Calculated properties

Compound & Symmetry & Theory & Result \\
\hline
Ti3Sb2Te & P6_3/mmc & r²SCAN & volume 22.4 Å³/atom \\
(NH4)2(Br2)Br2 & Cmce & r2SCAN+rVV10 & density 2.55 g/cm³; cohesive energy 2.93 eV/atom \\